Computed values

crystal & system & method & remark & result \\
\hline
clean (0001) facet of Ru & reaction Co(CO)3(NO) → Co(CO)3* + NO* at a full inhibitor layer of (dimethylamino)trimethylsilane (bound by SiMe3(NMe2) → SiC5H14N* + ½ H2; 1.9 per nm²), surface cell area 1.57 nm², p = 10 Pa & transition-state theory on rev-vdW-DF2//r2SCAN+rVV10 & not checked against measurements; from a constrained structure, not a true saddle; the inhibitors move aside, over an unknown barrier; the rate leaves out the wait in a deeper state, so may be far too fast; the top may be a constrained point on the way into the layer; with estimated vibrations & log10 of the net turnover frequency in s⁻¹ at 150 °C, neglecting competing reactions -8.9; log10 of the net turnover frequency in s⁻¹ at 250 °C, neglecting competing reactions -7.4; log10 of the net turnover frequency in s⁻¹ at 350 °C, neglecting competing reactions -6.3 \\
clean TiN(100) & reaction [C5HF6O2]* + MoO2Cl2 → Cl* + [C5HF6O2]MoO2Cl* at a full inhibitor layer of hexafluoroacetylacetone (enol) (bound by Hhfac → C5HO2F6* + ½ H2; 2.8 per nm²), less one molecule per cell,, 1.78 nm² supercell & rev-vdW-DF2//r2SCAN+rVV10 & not checked against measurements; in the adsorbed product the ligand only bridges to the surface; its electronic state is in doubt; other bonds change too & reaction energy before product desorption, relative to the separated reactants -3.57 eV \\
clean (110) facet of W & bis(ethylcyclopentadienyl)ruthenium adsorbed on a full inhibitor layer of aniline (bound by aniline → C6H6N* + ½ H2; 2.7 per nm²), surface cell area 1.48 nm², p = 10 Pa & transition-state theory on rev-vdW-DF2//r2SCAN+rVV10 & not checked against measurements; with estimated vibrations & lg θ$_{eq}$ for molecular adsorption at 250 °C, with no reactions considered -6.8 \\
amorphous HfO$_{2}$ bearing 6.7 fluorine atoms per square nanometer & HfCl4 adsorbed, 1.19 nm² supercell & r2SCAN+rVV10 & includes a rearrangement of the surface; one patch of a glass that a learned potential made; the slab has a lower form & nearest-neighbour distance from the molecule's Hf to surface F 2.15 angstrom; nearest-neighbour distance from the molecule's Cl to surface Hf 2.67 angstrom; relative lengthening of the molecule's most elongated Hf-Cl bond upon adsorption 11 %; Bader charge of the adsorbate 0.00 e \\
clean (111) facet of Cu & reaction AlH3(NMe3) → AlH3* + NMe3* (AlH3(NMe3) = trihydrido(trimethylamine)aluminium) at a full inhibitor layer of aniline (bound by aniline → C6H6N* + ½ H2; 5.4 per nm²), surface cell area 1.48 nm², p = 10 Pa & transition-state theory on r2SCAN+rVV10 & not checked against measurements; a surface atom is drawn up, over an unknown barrier; an inhibitor lifts off the surface, over an unknown barrier; from a constrained structure, not a true saddle; includes a rearrangement of the surface; other bonds change too; the final products' energy is unknown; with estimated vibrations & log10 of the net turnover frequency in s⁻¹ at 150 °C, neglecting competing reactions -28.1; log10 of the net turnover frequency in s⁻¹ at 250 °C, neglecting competing reactions -22.7; log10 of the net turnover frequency in s⁻¹ at 350 °C, neglecting competing reactions -19.0 \\
dried amorphous SiO2, with strained, exposed Si and 1.4 free OH per nm² & reaction HfCl4 → HfCl3* + Cl*, 1.45 nm² cell, gas at 10 Pa & transition-state theory on rev-vdW-DF2//r2SCAN+rVV10 & this method missed its lab check on sticking probabilities; one patch of a glass that a learned potential made; other bonds change too; the slab has a lower form; with estimated vibrations & log10 of the net turnover frequency in s⁻¹ at 150 °C, neglecting competing reactions -3.4; log10 of the net turnover frequency in s⁻¹ at 250 °C, neglecting competing reactions -1.3; log10 of the net turnover frequency in s⁻¹ at 350 °C, neglecting competing reactions -1.1; log10 of the net turnover frequency in s⁻¹ at 450 °C, neglecting competing reactions -1.0 \\